Simulation summary

Compound	Method	Remark	E_ads (vs. isolated atom, negative = bound) [eV]
single Ir adatom on clean TiC(100)	rev-vdW-DF2	the same calculation in r2SCAN+rVV10 missed its lab check on metal adatoms	-5.410
isolated Co adatom on Cu(100) under 1.5% biaxial tensile strain	PBEsol	the same calculation in r2SCAN+rVV10 missed its lab check on metal adatoms	-3.748
Cu adatom on Ta(100)	r2SCAN+rVV10	this method missed its lab check on metal adatoms	-4.004
adsorbed W monomer on the clean (001) surface of beta-Mo2N	RPBE	the same calculation in r2SCAN+rVV10 missed its lab check on metal adatoms; the adatom is metastable, as it's lower once it enters or rearranges the surface	-4.709
one Cu adatom on surface-alloyed Ru(0001) (top-layer atomic ratio Cu:Ru = 1:3)	RPBE	the same calculation in r2SCAN+rVV10 missed its lab check on metal adatoms; the added element's arrangement is assumed	-2.735
single Mo adatom on the W(110) surface whose outermost layer is one-quarter Ir	PBEsol	the same calculation in r2SCAN+rVV10 missed its lab check on metal adatoms; the added element's arrangement is assumed	-6.352
a single Ru adatom on Hf(0001)	PBEsol	the same calculation in r2SCAN+rVV10 missed its lab check on metal adatoms	-7.692
single Al adatom on clean RuAl(110)	rev-vdW-DF2	the same calculation in r2SCAN+rVV10 missed its lab check on metal adatoms	-4.212